DFT results

gas-phase reaction of TaI5 with (CH3)2NNH2 to form Ta(CH3N(CH3)NH)I4 by proton transfer and HI elimination | PW6B95-D3(BJ)//ωB97X-D3(BJ) (remark: the same calculation in ωB97M-V missed its lab check on activation energies) | enthalpy of the singlet transition state for step 2 of 2 relative to the separated reactants at 298 K: -30.9 kJ/mol
the gas-phase reaction RuCp2 + Si(OH)(OSiH3)3 → RuCp(OH) + Si(OSiH3)3(cyclo[CHCHCHCHCH]), second reactant: a molecular model of a lone silanol; surface modeled: silica | ωB97M-V//ωB97X-D3(BJ) (remark: not checked against measurements; another of the model's groups binds in the highest saddle, which may lie too low) | enthalpy of the singlet transition state for step 2 of 2 relative to the separated reactants at 298 K: 261.0 kJ/mol
gas-phase reaction Ru(EtCp)(dmpd) + SiH(NH2)3 → RuH(EtCp) + Si(NH2)3(CH(C(CH2)(CH3))2), second reactant: a molecular model of a hydride on nitride; surface modeled: silicon nitride; dmpd: 2,4-dimethylpentadienyl | PBE0-D3(BJ)//ωB97X-D3(BJ) (remark: not checked against measurements; DFT didn't confirm the whole path; the saddle lies below the separated products; part of the path wasn't followed, so the barrier may be higher) | enthalpy of the singlet transition state relative to the separated reactants at 298 K: 120.2 kJ/mol
bimolecular gas-phase exchange MoO$_2$I$_2$ + TiCl$_4$ → MoO$_2$ClI + TiCl$_3$I | r²SCAN-D4//ωB97X-D3(BJ) (remark: not checked against measurements) | enthalpy of the singlet transition state for step 2 of 2 relative to the separated reactants at 298 K: 33.8 kJ/mol